compound	symmetry	case	theory	remark	γ_surf [J m⁻²]
Ta2VO6 (010) surface	No. 12	3.7 Å thick	DFT-PBEsol	-	0.85
BaCaIrGa	R3m	(11-20) surface, 4.3 Å film	DFT-r2SCAN	-	0.58
BiInS3 (001) surface	No. 62	13.0 Å thick	SG4	doubtful: it includes the strain energy of another functional's geometry	0.10
FeF2 (100) surface	No. 12	7.7 Å thick	DFT-HSE06	not the ground state; doubtful: it includes the strain energy of another functional's geometry	0.42
D024 TiNi3 (0001) surface	-	10.3 Å thick	SevenNet-l3i5 (machine-learned potential)	-	1.77
CaY2Te3	Immm	(010) surface, 12.2 Å film	DFT-PBEsol	-	0.41
SrCuGe (110) surface	No. 109	4.6 Å thick	SevenNet-0 (machine-learned potential)	-	0.65
YSc5S6 (010) surface	No. 12	5.5 Å thick	DFT-HSE06	doubtful: it includes the strain energy of another functional's geometry	1.01
RuIrCo4 (010) surface	No. 38	7.8 Å thick	DFT-PBEsol	-	3.13
LaAuS2 (10-10) surface	No. 166	7.7 Å thick	DFT-HSE06	-	0.69
L12 TiAl3	Pm-3m	(111) surface, 9.1 Å film	DFT-PBEsol	-	1.15
Mg2SeTe	P4/mmm	(110) surface, 14.3 Å film	mBEEF	-	0.17
KCuFCl2	I4/mcm	(100) surface, 13.9 Å film	DFT-r2SCAN	-	0.26
ordered In0.2Ga0.4Al0.4Sb (010) surface	No. 8	6.6 Å thick	HISS	doubtful: it includes the strain energy of another functional's geometry	0.64
KCd2Zn2As3 (11-20) surface	No. 166	6.3 Å thick	DFT-r2SCAN	-	0.52
Sc2Se3	Fddd	(010) surface, 8.0 Å film	DFT-PBEsol	-	0.50
ordered AlP0.6Sb0.4 (100) surface	No. 44	6.1 Å thick	DFT-r2SCAN	-	0.84
TaMo3 (110) surface	No. 225	11.2 Å thick	PET-OMAD-S (machine-learned potential)	-	3.00
MgLaPdAg (11-20) surface	No. 160	9.3 Å thick	optB88-vdW	doubtful: it includes the strain energy of another functional's geometry	1.05
NiBi	Cmcm	(100) surface, 7.4 Å film	DFT-HSE06	doubtful: it includes the strain energy of another functional's geometry	0.84
FeRhCo2 (100) surface	No. 119	3.6 Å thick	DFT-r2SCAN	-	2.28
NbRh (110) surface	No. 11	9.5 Å thick	DFT-r2SCAN	-	2.34
ordered AgTe0.5SSe0.5 (010) surface	No. 36	12.6 Å thick	DFT-HSE06	-	0.00
HfPd4Au4 (001) surface	No. 139	5.8 Å thick	DFT-r2SCAN	-	1.72